Computed values

Measurements on BiCuS2 (Pnma) find a density of 6.38 g/cm³ (emplectite, 298 K). Calculations on BiCuS2 in Pnma with r2SCAN+D4 yield a density of 6.46 g/cm3.

With r2SCAN, we obtain for the (10-12) surface of Ni9Cu3Ge4P2 in P-62m (no spin) a surface energy γ of 1.09 J m⁻².

With r2SCAN, we obtain for La3DyNi4 in P3m1 (remark: 4f moments left out) a maximum local magnetic moment of 0.16 Bohr magnetons, a magnetization of 0.00 T, a Fermi-level spin polarization magnitude of 1 % and a magnetic energy difference ΔE = E_other − EFM (lowest-energy other order) of 8 meV per magnetic atom.

With r2SCAN, we obtain for the (01-12) surface of delafossite LaCuO2 in R-3m a surface energy γ of 0.60 J m⁻².

With r2SCAN+rVV10, we obtain for orthorhombic WMg3N4 in Pmc2_1, No. 26 a compression modulus of 134 GPa.

Calculations on orthorhombic SnGaHf2B2 in Imm2, No. 44 with r2SCAN yield a density of 10.07 g/cm3, a signed distance to the hull of all other phases (positive above) of 71 meV atom⁻¹, a cohesive energy (E_coh) of 5.87 eV/atom and a DOS at the Fermi level of 0.22 per eV per atom.

As measured, Li2SnO3 (β, C2/c) has a density of 4.98 g/cm³ (single crystal, X-ray density, X-ray diffraction). Calculations on trigonal Li2SnO3 (lithium stannate) in P3_112, No. 151 with r2SCAN yield a density of 5.23 g/cm3, a signed distance to the hull of all other phases (positive above) of 8 meV atom⁻¹ and a cohesive energy (E_coh) of 4.54 eV/atom.

Calculations on tetragonal Zr2GeO2S in P4/nmm, No. 129 with r2SCAN yield a volume of 14.8 A^3/atom.

Calculations on monoclinic CoPdO2 (palladium cobaltate) in C2/m, No. 12 with two-component LDA yield a positron lifetime in the defect-free lattice of 120 ps.

Calculations on monoclinic Ni3BaAs2 in C2/m, No. 12 with r2SCAN yield a volume of 18.0 A^3/atom.

With r2SCAN, we obtain for B2 RhLu (elements: metals) a formation energy E_f of the most favorable swap defect between two different elements of 4.24 eV.

Calculations on orthorhombic MoNb2Ag2O8F2 in Aem2, No. 39 with r2SCAN+rVV10 yield a compression modulus of 74 GPa.

Calculations on cubic Al6Mg4O12Te in I-43m, No. 217 with HSEsol yield a volume of 14.1 A^3/atom.

Calculations on triclinic W4PtZn3O16 in P-1, No. 2 with r2SCAN+U yield a compression modulus of 111 GPa.

Calculations on tetragonal SnAl2Zr in I4/mmm, No. 139 with r2SCAN yield an E_f of -0.34 eV/atom.

With HSE06, we obtain for orthorhombic GaZn2LiO4 in Pmn2_1, No. 31 a calculated energy band gap of 3.71 eV.

With r2SCAN+D4, we obtain for trigonal Pt4AgTe4 in P-3m1, No. 164 an E_f of -0.27 eV/atom.

Calculations on monoclinic AlZnSbTe in Cc, No. 9 with r2SCAN yield an electronic contribution to the dielectric constant from r2SCAN of 9.32.

With r2SCAN, we obtain for Y5Nb2O12 in C2/m a maximum local magnetic moment of 0.18 Bohr magnetons, a magnetization of 0.00 T and a magnetic energy difference ΔE = E_other − EFM (lowest-energy other order) of -17 meV per magnetic atom.

Calculations on high-temperature barium metasilicate with HSE06 yield a calculated energy band gap of 6.48 eV.

With r2SCAN, we obtain for hexagonal Al2GaC in P6_3/mmc, No. 194 a density of 4.22 g/cm3, a signed distance to the hull of all other phases (positive above) of 80 meV atom⁻¹, a cohesive energy (E_coh) of 4.46 eV/atom and a DOS at the Fermi level of 0.15 per eV per atom.

Calculations on rhombohedral Nb2GaLiSe4Cl3(0001) surface in R3, No. 146 with r2SCAN+rVV10 yield a surface energy γ of 0.08 J m⁻².

Experimentally, Si2Te3 (P-31c) has a band gap of 2.2 eV. Experimentally, Si2Te3 (hexagonal, P-31c) has a band gap of 1.89 eV and a density of 4.53 g/cm³ (X-ray). Calculations on trigonal Si2Te3 (disilicon tritelluride) in P-3, No. 147 with HSE06 yield a calculated direct gap Eg^dir of 2.74 eV, a calculated energy gap including spin-orbit interaction of 2.63 eV, a density of 3.56 g/cm3 and a signed distance to the hull of all other phases (positive above) of -39 meV atom⁻¹.

With HSE06 with spin-orbit coupling where it matters, over all directions, we obtain for monoclinic Zn3Mg4O7 in C2/m, No. 12 a conduction-band effective mass of 0.32 m₀.